Calculated properties

formula  space group  theory  result
BaIn3Bi  No. 107  r2SCAN+rVV10  unscreened Drude plasma energy 3.88 eV; minimum Drude plasma frequency over polarization directions 3.44 eV; lowest volume plasmon energy E_p 10.24 eV; plasmonic quality factor −ε_1/ε_2 at 633 nm 0.18; solar absorptance α_s (opaque) 38 %; visible light transmission (VLT) through a 10 nm film 20 %
Ni2PtIn  I4/mmm  DFT-r2SCAN  unscreened Drude plasma energy 4.50 eV; minimum Drude plasma frequency over polarization directions 3.94 eV; plasmonic quality factor −ε_1/ε_2 at 633 nm 0.48; solar absorptance α_s (opaque) 36 %; visible light transmission (VLT) through a 10 nm film 28 %; hyperbolic window width 0.00 eV
ScRuIrGa  No. 47  DFT-r2SCAN  unscreened Drude plasma energy 5.43 eV; minimum Drude plasma frequency over polarization directions 5.16 eV; lowest volume plasmon energy E_p 13.37 eV; solar absorptance α_s (opaque) 48 %; visible light transmission (VLT) through a 10 nm film 28 %; hyperbolic window width 0.00 eV
Ag3Zn  No. 123  DFT-r2SCAN  unscreened Drude plasma energy 8.89 eV; plasmonic quality factor −ε_1/ε_2 at 633 nm 6.5; solar absorptance α_s (opaque) 11 %; visible light transmission (VLT) through a 10 nm film 49 %; hyperbolic window width 0.00 eV; mean imaginary part of the interband dielectric function from 800 to 2500 nm 15
SrCaLa2S4  No. 10  r2SCAN+rVV10  unscreened Drude plasma energy 3.90 eV; minimum Drude plasma frequency over polarization directions 3.39 eV; lowest volume plasmon energy E_p 1.75 eV; transparency bandwidth above the plasmon resonance 0.00 eV; solar absorptance α_s (opaque) 57 %; visible light transmission (VLT) through a 10 nm film 81 %
Sc2AuAlC  No. 123  DFT-r2SCAN  unscreened Drude plasma energy 4.54 eV; lowest volume plasmon energy E_p 14.02 eV; plasmonic quality factor −ε_1/ε_2 at 633 nm 0.09; solar absorptance α_s (opaque) 44 %; visible light transmission (VLT) through a 10 nm film 36 %; hyperbolic window width 0.00 eV
Ni2RuInB  P4/mmm  DFT-r2SCAN  unscreened Drude plasma energy 2.41 eV; minimum Drude plasma frequency over polarization directions 2.27 eV; lowest volume plasmon energy E_p 15.31 eV; plasmonic quality factor −ε_1/ε_2 at 633 nm 0.16; solar absorptance α_s (opaque) 46 %; visible light transmission (VLT) through a 10 nm film 27 %
Y3PdPtAgIn3  No. 174  DFT-r2SCAN  unscreened Drude plasma energy 3.64 eV; minimum Drude plasma frequency over polarization directions 2.75 eV; lowest volume plasmon energy E_p 11.66 eV; plasmonic quality factor −ε_1/ε_2 at 633 nm 0.00; solar absorptance α_s (opaque) 43 %; visible light transmission (VLT) through a 10 nm film 24 %
D022-MgAl3  -  DFT-r2SCAN  unscreened Drude plasma energy 10.04 eV; minimum Drude plasma frequency over polarization directions 9.92 eV; lowest volume plasmon energy E_p 14.70 eV; plasmonic quality factor −ε_1/ε_2 at 633 nm 1.1; solar absorptance α_s (opaque) 13 %; visible light transmission (VLT) through a 10 nm film 8 %
ScRhZnGa  No. 216  DFT-r2SCAN  unscreened Drude plasma energy 5.05 eV; lowest volume plasmon energy E_p 15.54 eV; solar absorptance α_s (opaque) 49 %; visible light transmission (VLT) through a 10 nm film 26 %; mean imaginary part of the interband dielectric function from 800 to 2500 nm 11
YSc2Ag  P4mm  DFT-r2SCAN  unscreened Drude plasma energy 3.06 eV; minimum Drude plasma frequency over polarization directions 1.96 eV; lowest volume plasmon energy E_p 11.90 eV; plasmonic quality factor −ε_1/ε_2 at 633 nm 0.24; solar absorptance α_s (opaque) 45 %; visible light transmission (VLT) through a 10 nm film 35 %
La5NbN6  No. 12  DFT-r2SCAN  unscreened Drude plasma energy 3.59 eV; minimum Drude plasma frequency over polarization directions 3.33 eV; lowest volume plasmon energy E_p 1.46 eV; transparency bandwidth above the plasmon resonance 0.24 eV; solar absorptance α_s (opaque) 64 %; visible light transmission (VLT) through a 10 nm film 63 %
Pd15Zn4Sb  No. 123  DFT-r2SCAN  unscreened Drude plasma energy 3.86 eV; minimum Drude plasma frequency over polarization directions 3.41 eV; plasmonic quality factor −ε_1/ε_2 at 633 nm 0.33; solar absorptance α_s (opaque) 33 %; visible light transmission (VLT) through a 10 nm film 21 %; hyperbolic window width 0.00 eV
SrAu4Sn6  No. 121  DFT-r2SCAN  unscreened Drude plasma energy 2.93 eV; minimum Drude plasma frequency over polarization directions 2.38 eV; lowest volume plasmon energy E_p 12.23 eV; plasmonic quality factor −ε_1/ε_2 at 633 nm 0.46; solar absorptance α_s (opaque) 31 %; visible light transmission (VLT) through a 10 nm film 18 %
HfTcSn  I4/mmm  DFT-r2SCAN  unscreened Drude plasma energy 2.24 eV; minimum Drude plasma frequency over polarization directions 1.08 eV; lowest volume plasmon energy E_p 17.42 eV; solar absorptance α_s (opaque) 51 %; visible light transmission (VLT) through a 10 nm film 21 %; hyperbolic window width 0.00 eV
CaSc4Se5  No. 12  DFT-r2SCAN  unscreened Drude plasma energy 3.11 eV; minimum Drude plasma frequency over polarization directions 2.19 eV; lowest volume plasmon energy E_p 2.17 eV; transparency bandwidth above the plasmon resonance 0.00 eV; plasmonic quality factor −ε_1/ε_2 at 633 nm 0.96; solar absorptance α_s (opaque) 48 %
LuNiBC  No. 129  DFT-r2SCAN  unscreened Drude plasma energy 3.51 eV; minimum Drude plasma frequency over polarization directions 3.41 eV; lowest volume plasmon energy E_p 18.79 eV; solar absorptance α_s (opaque) 49 %; visible light transmission (VLT) through a 10 nm film 26 %; hyperbolic window width 0.00 eV
YTi2  Cmcm  DFT-r2SCAN  unscreened Drude plasma energy 2.15 eV; minimum Drude plasma frequency over polarization directions 1.63 eV; lowest volume plasmon energy E_p 14.29 eV; solar absorptance α_s (opaque) 44 %; visible light transmission (VLT) through a 10 nm film 21 %; hyperbolic window width 0.00 eV
V2FePt2  No. 12  DFT-r2SCAN  unscreened Drude plasma energy 3.74 eV; minimum Drude plasma frequency over polarization directions 3.49 eV; lowest volume plasmon energy E_p 12.01 eV; plasmonic quality factor −ε_1/ε_2 at 633 nm 0.00; solar absorptance α_s (opaque) 38 %; visible light transmission (VLT) through a 10 nm film 16 %
Ca3NiAl3Ge2  No. 189  DFT-r2SCAN  unscreened Drude plasma energy 3.27 eV; minimum Drude plasma frequency over polarization directions 2.80 eV; lowest volume plasmon energy E_p 14.07 eV; solar absorptance α_s (opaque) 48 %; visible light transmission (VLT) through a 10 nm film 20 %; hyperbolic window width 0.00 eV
Ta4AlC2P  No. 187  DFT-r2SCAN  unscreened Drude plasma energy 4.75 eV; minimum Drude plasma frequency over polarization directions 3.08 eV; lowest volume plasmon energy E_p 21.96 eV; solar absorptance α_s (opaque) 45 %; visible light transmission (VLT) through a 10 nm film 24 %; hyperbolic window width 0.00 eV
ScCo3GeC  No. 191  DFT-r2SCAN  unscreened Drude plasma energy 2.75 eV; minimum Drude plasma frequency over polarization directions 2.11 eV; lowest volume plasmon energy E_p 18.98 eV; solar absorptance α_s (opaque) 46 %; visible light transmission (VLT) through a 10 nm film 25 %; hyperbolic window width 0.00 eV
LaNiO3  No. 221  r2SCAN+U  unscreened Drude plasma energy 3.45 eV; lowest volume plasmon energy E_p 10.31 eV; solar absorptance α_s (opaque) 68 %; visible light transmission (VLT) through a 10 nm film 78 %; mean imaginary part of the interband dielectric function from 800 to 2500 nm 5.1
Sr2LaN2  No. 166  r2SCAN+rVV10  unscreened Drude plasma energy 2.15 eV; minimum Drude plasma frequency over polarization directions 0.34 eV; lowest volume plasmon energy E_p 0.95 eV; onset of interband transitions 1.19 eV; transparency bandwidth above the plasmon resonance 0.24 eV; solar absorptance α_s (opaque) 74 %
NiSb2  No. 58  DFT-r2SCAN  unscreened Drude plasma energy 4.90 eV; minimum Drude plasma frequency over polarization directions 4.42 eV; lowest volume plasmon energy E_p 17.15 eV; solar absorptance α_s (opaque) 39 %; visible light transmission (VLT) through a 10 nm film 12 %; hyperbolic window width 0.00 eV
Ca3YIn4  No. 123  DFT-r2SCAN  unscreened Drude plasma energy 4.98 eV; minimum Drude plasma frequency over polarization directions 4.79 eV; lowest volume plasmon energy E_p 11.66 eV; plasmonic quality factor −ε_1/ε_2 at 633 nm 0.23; solar absorptance α_s (opaque) 37 %; visible light transmission (VLT) through a 10 nm film 24 %
CaYNi4In2  No. 25  DFT-r2SCAN  unscreened Drude plasma energy 3.81 eV; minimum Drude plasma frequency over polarization directions 3.63 eV; lowest volume plasmon energy E_p 12.31 eV; plasmonic quality factor −ε_1/ε_2 at 633 nm 0.31; solar absorptance α_s (opaque) 38 %; visible light transmission (VLT) through a 10 nm film 30 %
Ce3GaBr3  No. 221  r2SCAN+rVV10  unscreened Drude plasma energy 1.78 eV; lowest volume plasmon energy E_p 11.30 eV; plasmonic quality factor −ε_1/ε_2 at 633 nm 0.06; solar absorptance α_s (opaque) 61 %; visible light transmission (VLT) through a 10 nm film 53 %; mean imaginary part of the interband dielectric function from 800 to 2500 nm 14
MgMn2RuC  No. 123  DFT-r2SCAN  unscreened Drude plasma energy 3.57 eV; minimum Drude plasma frequency over polarization directions 3.40 eV; lowest volume plasmon energy E_p 15.32 eV; solar absorptance α_s (opaque) 48 %; visible light transmission (VLT) through a 10 nm film 28 %; hyperbolic window width 0.00 eV
Ba2Ir4Sn3Sb  No. 115  DFT-r2SCAN  unscreened Drude plasma energy 3.16 eV; minimum Drude plasma frequency over polarization directions 1.45 eV; lowest volume plasmon energy E_p 11.99 eV; plasmonic quality factor −ε_1/ε_2 at 633 nm 0.23; solar absorptance α_s (opaque) 43 %; visible light transmission (VLT) through a 10 nm film 34 %
Y2PtAu3Al4  No. 115  DFT-r2SCAN  unscreened Drude plasma energy 5.21 eV; minimum Drude plasma frequency over polarization directions 3.95 eV; lowest volume plasmon energy E_p 12.54 eV; plasmonic quality factor −ε_1/ε_2 at 633 nm 0.53; solar absorptance α_s (opaque) 36 %; visible light transmission (VLT) through a 10 nm film 40 %
Ag6SeF5  No. 12  DFT-r2SCAN  unscreened Drude plasma energy 1.84 eV; minimum Drude plasma frequency over polarization directions 0.83 eV; lowest volume plasmon energy E_p 1.03 eV; transparency bandwidth above the plasmon resonance 0.15 eV; solar absorptance α_s (opaque) 78 %; visible light transmission (VLT) through a 10 nm film 75 %